Computed values

According to DFT (PBEsol), Mn_Co in Co2NiSi6 in P-3m1 (x_Mn = 25%) has a density of states N(E) averaged over approximately EF ± 0.4 eV of 0.335 states/eV per atom, an electron spin polarization in an energy window around EF of -11.59 % and a largest local magnetic moment (spin contribution) of 1.349 μB.
According to PBE+D3, a 2D slab of monoclinic indium monoselenide in C2/m (1-layer) has a CBM effective mass of 0.32 m₀.
At the DFT (PBE) level, neutral V_Ge (site 3 of 7) in Ge7Pb in P3m1 (32-site supercell, μ_Pb at the Pb-rich limit) (remark: doubtful: it includes the strain energy of another functional's geometry) shows a formation enthalpy of -0.52 eV.
According to r2SCAN meta-GGA, a (001)-oriented AlN3Sc2 surface in I4/mmm (film thickness 6.5 Å) (remark: doubtful: it includes the strain energy of another functional's geometry) has a surface energy γ of 1.10 J/m^2.
At the DFT (PBEsol) level, a (100)-oriented F2OPbSn surface in Pmmn (film thickness 11.9 Å) shows a mean nearest-neighbor separation of 2.240 angstrom, a vertical distance between the film's topmost and bottommost nuclei of 11.33 angstrom and a minimum distance between any two atoms of 2.094 angstrom.
At the DFT (PBE) level, a (010)-oriented Au2Na2SeTe surface in Amm2 (film thickness 9.3 Å) shows a mean nearest-neighbor separation of 2.680 angstrom, a vertical distance between the film's topmost and bottommost nuclei of 8.088 angstrom and a minimum distance between any two atoms of 2.458 angstrom.
At the DFT (PBE) level, a (10-10)-oriented BaCu surface in P63/mmc (film thickness 11.7 Å) shows a computed bandgap energy of 0.00 eV.
At the SevenNet-l3i5 (machine-learned potential) level, neutral V_Zn (site 5 of 6) in S5SeZn6 in P3m1 (supercell size: 36 atoms, reference: pure elements) shows a formation enthalpy of 3.12 eV.
According to r²SCAN+D4+SOC, Si_Ga in AlGa2In5Sb8 in Amm2 (1 out of 4) (remark: doubtful: it includes the strain energy of another functional's geometry) has a substitution energy of 1.40 eV.
According to DFT-LDA, a neutral Sb vacancy in Hf6NiSb2 in P31m (27-atom cell) has a density of states N(E) averaged over approximately EF ± 0.4 eV of 0.860 states/eV per atom.
According to RPBE, a (010)-oriented Si4TiW surface in Amm2 (film thickness 5.0 Å) has an electron work function of 4.56 eV.
According to PET-OMAD-S (machine-learned potential), GeHfN8Si4 in R3m has a K0 of 256 GPa.
At the DFT (PBEsol) level, lutetium niobate (LuNbO4) in P2/c shows an average volume per atom of 11.7 Å³/atom.
According to PBE+D3(BJ), a 2D slab of CdI4Mg in C2/m (N = 4 layers) has a mean nearest-neighbor separation of 2.937 angstrom, an out-of-plane distance between the outermost atoms of 23.98 angstrom and an average interlayer spacing of 6.845 angstrom.
According to r²SCAN+rVV10, neutral V_Zn (site 3 of 3) in MgO2Zn in P3m1 (supercell size: 48 atoms) has a computed largest energy gap near the Fermi level of 3.093 eV and a computed occupied-unoccupied gap of 0.000 eV. Experiment gives Mg0.5Zn0.5O (alloy) a band gap of 4.5 eV (film).
According to HSEsol, the (11-20) surface of SnSi2CGe2 in P3m1 (7.6 Å film) has an electron affinity (EA) of 4.57 eV.
According to DFT-LDA, a (10-10)-oriented w-boron nitride surface in P63mc (film thickness 4.4 Å) has an electron affinity (EA) of 1.59 eV. As measured, BN (cubic, F-43m) has an electron affinity of -0.3 eV.
According to SCAN, SnGeSi2O8 in P-1 (remark: doubtful: it includes the strain energy of another functional's geometry) has an energy relative to the composition-weighted average of GeSiO4 and SnSiO4 in their P21/c forms of 18.23 meV per atom.
At the PET-OMat-S (machine-learned potential) level, neutral V_Cl in hexagonal lanthanum chloride (24-site supercell, μ_La at the La-rich limit) shows a formation enthalpy of -0.20 eV.
At the DFT (PBE) level, ScHfAg2 in P4/mmm shows a density of states N(E) averaged over approximately EF ± 0.4 eV of 1.072 states/eV per atom.
According to DFT (PBEsol), a neutral S-on-Se antisite (site 1 of 3) in MgCdSSe in Pmm2 (24-atom cell) has a mean outward displacement of first-shell atoms from the defect site of -0.090 angstrom and a largest displacement of a host atom of 0.092 angstrom.
According to r2SCAN meta-GGA, Cl_O in magnesium chromite (MgCr2O4) in I41/amd (1 out of 16) has a substitution energy of 4.77 eV.
According to DFT (PBE), As3BrCa6Cl2 in P31m (remark: doubtful) has an orientationally averaged effective hole mass (harmonic average) of 1.031 m₀.
At the DFT (PBEsol) level, GaNi2Sb in Pmn21 shows a density of states N(E) averaged over approximately EF ± 0.2 eV of 0.318 states/eV per atom.
According to rev-vdW-DF2, neutral V_Te (site 2 of 4) in Mo3Te8W in Pmm2 (supercell size: 24 atoms, reference: pure elements) has a formation enthalpy of 2.89 eV.
According to DFT (PBEsol), Zr_Ta in WC-type tantalum nitride (1 out of 18) (remark: doubtful) has a density of states N(E) averaged over approximately EF ± 0.4 eV of 0.146 states/eV per atom.
According to rSCAN, neutral Hf_W in HfNW in P31m (supercell size: 27 atoms) has a density of states N(E) averaged over approximately EF ± 0.4 eV of 0.284 states/eV per atom.
According to revPBE, a (100)-oriented γ′-AlCu3 surface (film thickness 8.5 Å) has a computed bandgap energy of 0.00 eV.
At the rigid-ion Morse (force field) level, GeLi4O10Si3 in P1 shows a K0 of 73 GPa.
According to PET-MAD-S 1.6 (machine-learned potential), AsBrPt in P3m1 (remark: doubtful: it includes the strain energy of another functional's geometry) has an E_form of -0.42 eV per atom.
According to DFT (PBEsol), a (11-20)-oriented Al4GaSb5 surface in R3m (film thickness 6.5 Å) (remark: doubtful) has an electron work function of 4.85 eV.
According to DFT (PBE), neutral V_Si (site 1 of 3) in Lu2NbO16Si4Ta in P-4m2 (supercell size: 24 atoms) (remark: doubtful) has a largest local magnetic moment (spin contribution) of 0.828 μB.